First-principles data

Task: estimate the r2SCAN result for the (211) surface of Ti2RuOs (Fm-3m).
Answer: vacuum work function 3.70 eV

Q: What does r2SCAN give for the (1 1 0) orthorhombic Ga3CuNd2 surface (#44)?
A: The vacuum work function is 3.67 eV.

Task: estimate the r2SCAN result for the (1 0 0) orthorhombic Ru2ThSi2 surface (#70).
Answer: vacuum work function 4.07 eV

Task: estimate the r²SCAN+rVV10 result for the (0001) rhombohedral Nb2InS4 surface (#166).
Answer: vacuum work function 6.09 eV